Simulation summary

Task: estimate the r2SCAN result for In at the coincidence boundary between Cu (001) and TiN (001) (1 solute per 0.83 nm², 13:9 surface unit cell match, twist angle 33.7°, TiN strain 1.5% and 1.5%) (remark: not checked against measurements; an idealized interface, with no sites tried inside the TiN).
Answer: free-surface segregation energy, solute on the TiN fracture surface, referenced to a substitutional site in bulk copper (negative if bound) 0.37 eV